aminated monoclinic HfO2(001), with 3.8 bridging NH2 and 3.8 bridging OH per nm², reaction MoCl5 → MoCl4* + Cl*, 1.06 nm² cell
functional: HSE06-D3(BJ)//r2SCAN+rVV10
remark: r2SCAN+rVV10 missed its lab check on barriers; a higher saddle may lie on the way; an unconfirmed saddle; the adsorbed molecule has a nearly broken bond; the saddle may be that of another motion; the slab has a lower form
energy barrier with respect to the adsorbed state: 0.03 eV

bare cubic TaN(100), distorted, reaction Hf(NMe2)4 → Hf(NMe2)3* + NMe2* (Hf(NMe2)4 = tetrakis(dimethylamido)hafnium) at a full inhibitor layer of ethanol (bound by EtOH → C2H5O* + ½ H2; 7.8 per nm²), 1.54 nm² cell
functional: r2SCAN+rVV10
remark: not checked against measurements; a structure isn't fully relaxed; from a constrained structure, not a true saddle; its electronic state is in doubt; the ideal slab's distortion is peculiar to this cell; the inhibitors move aside, over an unknown barrier
apparent barrier (transition state vs. separated reactants): 3.97 eV
energy barrier with respect to the adsorbed state: 4.55 eV
shift of the transition-state energy by the inhibitor, inhibited less uninhibited surface, each at its best site: 7.30 eV

methylated amorphous SiO2 (a model of SiOCH), with 2.8 Si-CH3 and 1.4 OH per nm², carrying the product of Mo(CO)6 → Mo(CO)5* + CO, reaction Mo(CO)5* + H2 → Mo(CO)5(H2) (which leaves the surface), slab cell with a surface area of 1.45 nm²
functional: ωB97M-V//r2SCAN+rVV10
remark: not checked against measurements; one patch of a glass that a learned potential made; the slab may have a lower form
energy barrier with respect to the adsorbed state: 0.48 eV
apparent barrier (transition state vs. separated reactants): 0.37 eV
reaction energy to the adsorbed products, relative to the separated reactants: -0.11 eV
ΔEr for non-interacting reactants going to non-interacting products: 0.40 eV
energy cost of desorbing the volatile by-product: 0.50 eV

clean (110) surface of tungsten, reaction [C6H5N]H* + Mo(NMe2)4 → [C6H5N]Mo(NMe2)3* + HNMe2 (Mo(NMe2)4 = tetrakis(dimethylamido)molybdenum) at a full inhibitor layer of aniline (bound by aniline → C6H6N* + ½ H2; 2.7 per nm²), lateral cell area 1.48 nm², under 10 Pa of gas
functional: transition-state theory on r2SCAN+rVV10
remark: not checked against measurements; with estimated vibrations
log10 of the forward prefactor in s⁻¹ at 250 °C, with the adsorbed state as the initial state: 8.6
log10 of the rate constant from the adsorbed state in s⁻¹ at 250 °C: -3.3

amorphous InGaZnO4 with 6.9 OH per nm², bis(ethylcyclopentadienyl)ruthenium adsorbed on a full inhibitor layer of aniline (bound by aniline + OH* → C6H6N* + H2O; 4.3 per nm²), 1.16 nm² cell
functional: r2SCAN+rVV10
remark: one patch of a glass that a learned potential made; the slab has a lower form
shortest H···H distance between the molecule and an inhibitor: 2.08 Å
precursor Ru height above the top non-hydrogen atom of the undisturbed layer: 1.7 Å
net molecular charge in the adsorbed state (Bader partitioning): -0.01 e

clean TiN(100), reaction [CH3O3S]* + Mo(CO)6 → [CH3O3S]Mo(CO)5* + CO at a full inhibitor layer of methanesulfonic acid (bound by MeSO3H → CH3SO3* + ½ H2; 5.6 per nm²), less one molecule per cell,, lateral cell area 1.78 nm², under 10 Pa of gas
functional: transition-state theory on r2SCAN+rVV10
remark: not checked against measurements; with estimated vibrations
log10 of the net rate per site in s⁻¹ at 150 °C, ignoring competing reactions: -9.3
log10 of the net rate per site in s⁻¹ at 250 °C, ignoring competing reactions: -7.9
log10 of the net rate per site in s⁻¹ at 350 °C, ignoring competing reactions: -6.9

hydroxylated hexagonal La2O3(0001) slab with a surface OH concentration of 10.0 nm⁻², reaction C6H6N* + H* → aniline at a full inhibitor layer of aniline (bound by aniline + OH* → C6H6N* + H2O; 3.3 per nm²), slab cell with a surface area of 1.20 nm²
functional: transition-state theory on r2SCAN+rVV10
remark: this method missed its lab check on layers' densities and losses; the slab has a lower form; the surface has many forms, and lower ones may exist
Arrhenius activation energy of the forward reaction at 250 °C: 0.67 eV
common logarithm of the preexponential factor (in s⁻¹) of the forward rate constant at 250 °C: 13.3
log10 of the forward rate constant in s⁻¹ at 250 °C: 6.8
log10 of the rate constant of the reverse reaction in s⁻¹ at 250 °C: 11.4

clean (111) surface of copper, reaction C12H28NSi* + H2 → SiMe2(nOct)(NMe2) + H* at a full inhibitor layer of (dimethylamino)dimethyl(octyl)silane (bound by SiMe2(nOct)(NMe2) → SiC12H28N* + ½ H2; 1.3 per nm²), slab cell with a surface area of 1.48 nm²
functional: r2SCAN+rVV10
remark: this method missed its lab check on layers' densities and losses
reaction energy to the adsorbed products, relative to the separated reactants: -0.88 eV
ΔEr for non-interacting reactants going to non-interacting products: 0.71 eV
energy cost of desorbing the volatile by-product: 1.59 eV

Ru(0001)-(1×1)-H with H in fcc sites, RuO4 adsorbed, slab cell with a surface area of 1.01 nm²
functional: rev-vdW-DF2//r2SCAN+rVV10
remark: not checked against measurements; a lower, reacted state exists; includes a rearrangement of the surface
ΔE_ads for the molecularly adsorbed state (negative = stable): -0.68 eV

Co native oxide, represented by wurtzite-structure CoO(0001) with a bridging OH density of 5.7 nm⁻², vs. amorphous SiO2 with an OH density of 4.1 nm⁻², initial uptake of bis(ethylbenzene)molybdenum with no inhibitor, precursor partial pressure 10 Pa
functional: transition-state theory on optB88-vdW//r2SCAN+rVV10 (no better than guessing on published processes)
remark: r2SCAN+rVV10 missed its lab check on sticking probabilities; first steps on ideal surfaces, not a film's selectivity; one patch of a glass that a learned potential made; the limits are for a further step that takes 1 s or no time; the slab has a lower form; this approach missed its lab check on selectivity; this method nearly closes the oxide's gap; uptake on SiO2 is rough; uptake on oxidised Co may be too low
lower-bound log₁₀ uptake-rate ratio, oxidised Co/SiO2, at 150 °C: -0.6
lower-bound log₁₀ uptake-rate ratio, oxidised Co/SiO2, at 250 °C: 0.6
lower-bound log₁₀ uptake-rate ratio, oxidised Co/SiO2, at 350 °C: 0.6
upper limit of log10 of the uptake rate on oxidised Co over that on SiO2 at 150 °C: 2.6
upper limit of log10 of the uptake rate on oxidised Co over that on SiO2 at 250 °C: 4.9
upper limit of log10 of the uptake rate on oxidised Co over that on SiO2 at 350 °C: 6.5

amorphous Al2O3 with 7.2 OH per nm², reaction MoCl5 → MoCl4* + Cl* at a full inhibitor layer of FC6H4NH2 (bound by FC6H4NH2 + OH* → C6H5NF* + H2O; 3.6 per nm²), 1.11 nm² cell
functional: HSE06-D3(BJ)//r2SCAN+rVV10
remark: not checked against measurements; an unconfirmed saddle; one patch of a glass that a learned potential made; the slab has a lower form
apparent barrier (transition state vs. separated reactants): -0.13 eV
shift of the transition-state energy by the inhibitor, inhibited less uninhibited surface, each at its best site: 1.83 eV

clean (110) surface of molybdenum, reaction MoO2Cl2 → MoO2Cl* + Cl* at a full inhibitor layer of (dimethylamino)dimethyl(octyl)silane (bound by SiMe2(nOct)(NMe2) → SiC12H28N* + ½ H2; 2.6 per nm²), lateral cell area 1.54 nm², under 10 Pa of gas
functional: transition-state theory on r2SCAN+rVV10
remark: not checked against measurements; from a constrained structure, not a true saddle; other bonds change too; the adsorbed precursor is ionized, so this holds only at about one per cell; the inhibitors move aside, over an unknown barrier; the top may be a constrained point on the way into the layer; with estimated vibrations
log10 of the net rate per site in s⁻¹ at 250 °C, ignoring competing reactions: -3.2
log10 of the net rate per site in s⁻¹ at 400 °C, ignoring competing reactions: -2.5
log10 of the net rate per site in s⁻¹ at 550 °C, ignoring competing reactions: -2.1